Simulation summary

compound  space group  case  theory  remark  result
gaseous HfF(NMe2)⁺  -  doublet, cation of: (dimethylamido)fluorohafnium  ωB97X-D3(BJ)  -  Hf–F interatomic distance 1.852 Å; Hf–N interatomic distance 1.926 Å; F–Hf–N angle 107 degrees
orthorhombic V3CAs  Cmcm, no. 63  r2SCAN cell and atomic positions, with b > c > a  PBEsol  -  ρ₀λ product along a (constant mean free path approximation) 10.6 ×10⁻¹⁶ Ω m²; resistivity–mean free path product for transport along b, constant-λ approximation 16.8 ×10⁻¹⁶ Ω m²; resistivity–mean free path product for transport along c, constant-λ approximation 10.7 ×10⁻¹⁶ Ω m²; resistivity times electron mean free path (same λ for all states, from the directional mean of the conductivity) 12.1 ×10⁻¹⁶ Ω m²
gaseous Cu(acac)(C2H4)  -  acac: acetylacetonato  PBE0-D3(BJ)  -  μ 0.21 D; E(HOMO) -6.43 eV; calculated ΔE_HOMO-LUMO 5.51 eV; zero-point vibrational energy (ZPVE) 437.9 kJ/mol; standard molar entropy at 298 K 447 J/(mol K); harmonic IR peak position of the most intense band 1653 cm-1
low-density a-InGaZnO4 model with ρ = 5.53 g·cm⁻³  -  Ga atom (bonded to 5 O at 1.85 to 2.05 Å), defect-free quenched configuration #1  HSE06 on r2SCAN geometries  such values missed their lab check; a learned potential made the glass  NQCC C_Q for Ga-71 -19.4 MHz
gas-phase electron-impact dissociative ionization BOCl2 + e⁻ → Cl⁺ + BOCl + 2e⁻  -  -  CCSD(T)//ωB97X-D3(BJ)  not checked against measurements  E_th (thermochemical, 0 K) 13.86 eV
gaseous GeHMe  -  name: hydrido(methyl)germanium  CCSD(T)//ωB97X-D3(BJ)  not checked against measurements  vertical IP 8.88 eV; first adiabatic ionization energy 8.46 eV; EA_vert 0.70 eV; electron affinity (adiabatic) 0.77 eV; negative-ion vertical detachment energy 0.79 eV
4H-silicon carbide  -  W substitutional on Si, quasi-cubic Si site, spin moment 0 μB in charge state +2 and 1 μB in charge state +1  HSE06 + one-dimensional multiphonon theory  from an extrapolated curve; other routes probably dominate; such values missed their lab check badly, and real capture can be far faster  electron capture cross section by direct multiphonon emission at room temperature for the defect in charge state +2 1.7e-24 cm²; electron capture cross section by direct multiphonon emission at 150 K for the defect in charge state +2 1.6e-24 cm²; electron capture cross section by direct multiphonon emission at 450 K for the defect in charge state +2 4.3e-24 cm²; electron trapping coefficient at room temperature via direct multiphonon emission, trap charge state +2 prior to capture 3.3e-17 cm³/s; thermal activation energy of σ_n near 300 K, electron capture at q = +2 0.03 eV
clean RuAl(110) surface  -  surface Ru atom (bonded to 6 Al and 4 Ru, and to 2 Cl of the adsorbate; 0.2 Å above the adsorbate-free surface's top heavy atom) beside reacted WCl6 (split into Cl4W (on Al and Ru) and 2 × Cl (on Al and Ru)), adsorbate coverage of 1.00 per nm²  r2SCAN ΔSCF on r2SCAN+rVV10 geometries  its lab check passed, but had no case like this; other products may be lower  Ru 3d5/2 chemical shift referenced to the substrate's own Ru 3d5/2 line 0.21 eV; initial-state Ru 3d5/2 chemical shift referenced to the substrate signal 0.38 eV; screening component of the substrate-referenced ruthenium 3d5/2 binding-energy shift -0.17 eV
substitutional Cl on the Al site at the RuAl(110)/Ti(0001) coincidence interface  -  one solute atom per 1.26 nm², with Ti strained -2.2% and -4.2% to fit a 10:18 surface-cell match at 5.3° rotation  r²SCAN  this method missed its lab check; an idealized interface, with no sites tried inside the Ti; the conductor would break within itself first  change in Griffith work of interfacial separation per solute atom (Rice-Wang, negative if embrittling), solute on the RuAl fracture surface -2.53 eV; segregation-induced change in W_sep per unit area (solute staying on the RuAl fracture surface) -0.32 J/m²
O interstitial in amorphous Ga2O3  -  site geometry at q = 0: peroxide, O(1)–Ga 1.89, 2.02 Å, O(2)–Ga 1.88, 2.05 Å, E_F = E_C, ½O2 reference  HSE06  a learned potential made the glass; not checked against measurements, and a related check on crystals missed; one site in one model  energy required to form the defect in charge state 0 1.54 eV; energy required to form the defect in charge state -2 -1.89 eV
reaction Mo((CH3)3CN)(N(CH3)2)* → Mo(N(CH3)2)* + (CH3)3CN* on Si-terminated Mo3Si(110)  -  -  harmonic transition-state theory on RPBE//rev-vdW-DF2  the barrier may be too low, as DFT didn't follow the whole path  lg(k_fwd/s⁻¹) at 200 °C 2.0; lg(k_fwd/s⁻¹) at 300 °C 4.0; lg(k_fwd/s⁻¹) at 400 °C 5.4; 300 °C reverse rate constant per site at unit coverages, log10(k/s⁻¹) 7.5
thermal ALD of NbSi2 on Si-terminated NbSi2(10-12) from NbCl5, then SiH4  -  doses: 10 Pa for 2 s then 100 Pa for 10 s, with 5 s purges  a mean-field microkinetic model on r2SCAN+rVV10//rev-vdW-DF2 (worse than guessing on published processes)  this model missed its lab check; some by-products' volatility is assumed; saturation is unsure, as dense layers rebuild the surface; no growth of NbSi2; that may be false, as this functional puts deposition too far uphill; the outcome rests on a by-product's vapour pressure, which is very unsure  net areal density of Nb atoms added per cycle at 100 °C 0.00 atoms/nm²; net areal density of Si atoms added per cycle at 100 °C 0.00 atoms/nm²